DFT results

HfAsH (P-6m2) by DFT (r2SCAN) -> average Hf Bader charge 1.88 e, average As Bader charge -1.31 e, average H Bader charge -0.56 e
Rh3RuCa2Si4 (P-4m2) by DFT (r2SCAN) -> average Ca Bader charge 1.42 e, average Ru Bader charge -1.03 e, average Rh Bader charge -1.06 e, average Si Bader charge 0.34 e
VTiAs2 (P-3m1) by DFT (r2SCAN) -> average Ti Bader charge 1.48 e, average V Bader charge 1.15 e, average As Bader charge -1.31 e
Al5Ti3 (I4/mmm) by DFT (r2SCAN) -> average Ti Bader charge 0.80 e, average Al Bader charge -0.48 e
SnIn3Au4 (I4/mmm) by DFT (r2SCAN) -> average Au Bader charge -0.78 e, average In Bader charge 0.78 e, average Sn Bader charge 0.77 e
CrW3B3 (Cmcm) by DFT (r2SCAN) -> average W Bader charge 0.76 e, average Cr Bader charge 0.53 e, average B Bader charge -0.94 e
BiPd4As2 (P42/mnm) by DFT (r2SCAN) -> average Pd Bader charge -0.16 e, average Bi Bader charge 0.68 e, average As Bader charge -0.01 e
Ga2Ir2Y3 (Pbcm) by DFT (r2SCAN) -> average Y Bader charge 1.63 e, average Ir Bader charge -1.93 e, average Ga Bader charge -0.52 e
In2IrRhMg4 (P-6m2) by DFT (r2SCAN) -> average Mg Bader charge 1.51 e, average Rh Bader charge -2.64 e, average Ir Bader charge -3.13 e, average In Bader charge -0.14 e
AgS2O6F2 (P-1) by r²SCAN+rVV10 -> average Ag Bader charge 1.22 e, average S Bader charge 4.07 e, average O Bader charge -1.32 e, average F Bader charge -0.72 e
Sc5Si6 (Cmmm) by DFT (r2SCAN) -> average Sc Bader charge 1.47 e, average Si Bader charge -1.22 e
MgPt3B (C2) by DFT (r2SCAN) -> average Mg Bader charge 1.66 e, average Pt Bader charge -0.67 e, average B Bader charge 0.35 e
Cs2LaCu3F12 (R-3m) by DFT (r2SCAN) -> average Cs Bader charge 0.94 e, average La Bader charge 2.41 e, average Cu Bader charge 1.56 e, average F Bader charge -0.75 e
MgY2Ge2 (P4/mbm) by DFT (r2SCAN) -> average Y Bader charge 1.53 e, average Mg Bader charge 0.94 e, average Ge Bader charge -2.00 e
Rh3Y2Si5 (C2/c) by DFT (r2SCAN) -> average Y Bader charge 1.73 e, average Rh Bader charge -1.35 e, average Si Bader charge 0.12 e
SrAg2ThBr8 (P-1) by r²SCAN+rVV10 -> average Ag Bader charge 0.49 e, average Sr Bader charge 1.60 e, average Th Bader charge 2.45 e, average Br Bader charge -0.63 e
YSeO4Cl (C2/m) by DFT (r2SCAN) -> average Y Bader charge 2.33 e, average Se Bader charge 3.07 e, average Cl Bader charge -0.73 e, average O Bader charge -1.17 e
Ag3K2FrP2 (R-3m) by r²SCAN+rVV10 -> average Fr Bader charge 0.72 e, average K Bader charge 0.77 e, average Ag Bader charge -0.10 e, average P Bader charge -0.99 e
Cu8Pd3Y (P3m1) by DFT (r2SCAN) -> average Y Bader charge 1.71 e, average Pd Bader charge -0.36 e, average Cu Bader charge -0.08 e
C16H24Mn3N22O10 (P-1) by r²SCAN+rVV10 -> average Mn Bader charge 1.57 e, average C Bader charge 0.51 e, average O Bader charge -1.27 e, average N Bader charge -0.43 e, average H Bader charge 0.39 e
Al16Os7Sc6 (Fm-3m) by DFT (r2SCAN) -> average Sc Bader charge 1.48 e, average Os Bader charge -5.20 e, average Al Bader charge 1.72 e
SrCoIO6 (P312) by DFT (r2SCAN) -> average Sr Bader charge 1.72 e, average Co Bader charge 1.52 e, average I Bader charge 3.56 e, average O Bader charge -1.13 e
Ru4Ti5Hf (P4/mmm) by DFT (r2SCAN) -> average Hf Bader charge -0.25 e, average Ti Bader charge 1.27 e, average Ru Bader charge -1.52 e
Ca3(SO4)3·2H2O (C2) by DFT (r2SCAN) -> average Ca Bader charge 1.70 e, average H Bader charge 0.61 e, average S Bader charge 4.09 e, average O Bader charge -1.42 e